Compound & Symmetry & Functional & Remark & Magnetic moment [μB/atom] \\
\hline
beta-Ga2Se3 & Cc & r²SCAN & - & 0.00 \\
Ba6RhBi2 & P-62m & r2SCAN+rVV10 & - & 0.00 \\
CsNaAs2 & P212121 & r²SCAN & - & 0.00 \\
LiMnN & No. 166 & r²SCAN & - & 0.00 \\
Li$_{4}$Ti$_{11}$B$_{6}$O$_{12}$ & No. 150 & r²SCAN & the magnetic order is undecided & 0.01 \\
Mg2Pt4Si & P4/mmm & r²SCAN & - & 0.00 \\
double perovskite Cs$_{2}$CuSbCl$_{6}$ & - & r2SCAN+rVV10 & - & 0.00 \\
AcBiTe & No. 62 & r²SCAN & - & 0.00 \\
CrOsAs$_{4}$ & No. 10 & r²SCAN & - & 0.00 \\
Gd$_{2}$Ni$_{3}$B$_{6}$ & No. 65 & r²SCAN & - & 1.35 \\
Sc$_{2}$RuHg & No. 123 & r²SCAN & - & 0.00 \\
MgAuAs & No. 129 & r²SCAN & - & 0.00 \\
Si10O19 & P1 & r²SCAN & - & 0.00 \\
KBaScF6 & P3 & r²SCAN & - & 0.00 \\
LiBiNb2S4 & R-3m & r2SCAN+rVV10 & - & 0.00 \\
2H-NbSe2 & P63/mmc & r2SCAN+D4 & the magnetic order is undecided & 0.29 \\
Ba$_{2}$PdTe & No. 166 & r2SCAN+rVV10 & - & 0.00 \\
Co$_{3}$PdN & No. 221 & r²SCAN & - & 1.13 \\
Tl$_{2}$LaI$_{5}$ & No. 11 & r2SCAN+rVV10 & - & 0.00 \\
Ge$_{3}$As$_{2}$Te$_{6}$ & No. 166 & r2SCAN+rVV10 & - & 0.00 \\
SrZnGeO$_{4}$ & No. 82 & r²SCAN & - & 0.00 \\
TlAlO2 & I-42d & HSE & - & 0.00 \\
GeP2 & Cmc21 & r²SCAN & - & 0.00 \\
ThFe$_{2}$P$_{2}$ & No. 139 & r²SCAN & - & 0.00 \\